Simulation summary

| Crystal | System | Theory | Remark | Result |
|---|---|---|---|---|
| diffusive transport of tantalum along the Σ5[001](310) symmetric tilt GB in molybdenum (bcc) | - | DFT-r2SCAN | this method missed its lab check | Em of the substitutional Ta–Mo vacancy pair along [001] 1.88 eV; Em of the substitutional Ta–Mo vacancy pair along [1-30] 1.88 eV |
| amorphous In-Ga-Zn-O (In:Ga:Zn = 1:1:2) | O atom (neighbours Ga at 1.83 Å (which has 4 O), Ga at 1.85 Å (4 O), Zn at 2.14 Å (4 O); 3.19 Å from the defect) at an O vacancy (charge 0; the missing O was bonded to 1 In and 2 Zn; nearest metals Zn at 1.9 Å, Zn at 2.0 Å, Ga at 2.7 Å, In at 2.7 Å and Zn at 3.5 Å) | LAK with a full core hole on r2SCAN geometries | such values missed their lab check; a learned potential made the glass | O K-edge XAS onset shift vs. the same atom in the defect-free structure 0.39 eV; O K-edge XAS spectral centroid relative to that of the same atom in the absence of the defect 0.19 eV |
| Sn–O bond cleavage in Sn(OH)3-OSn(OH)3 (a cluster model of SnO2) by H3PO4 in aqueous solution | etchant at 1 mol/L, no additional explicit waters, path with prior binding of the new group to the metal | ωB97M-V/SMD//B3LYP-D4 | this method missed its lab check; includes the metal's uptake of water; the metal may hold too few waters; forms with a further bridge, which can be much lower, were left out | IM3 free energy (ΔG) measured from the separate reactants at 25 °C with a new group other than water attached to the metal before bond cleavage -32.6 kJ mol⁻¹; relative Gibbs energy of the post-reaction complex (25 °C, separated reactants as zero) -11.8 kJ mol⁻¹ |
| free-standing (101) slab of polar orthorhombic (Pca21) ZrO2 with 8 cation layers | P ∥ c, 1 × (O → NH) per face, 37 Å² cell | HSE06 on r2SCAN+rVV10 geometries | not checked against measurements; it may have no barrier to the lower form; sensitive to the arrangement of H; only metastable; the k-mesh can miss a band edge | depth of the bulk conduction band minimum below the vacuum level of the negative polar face 2.21 eV |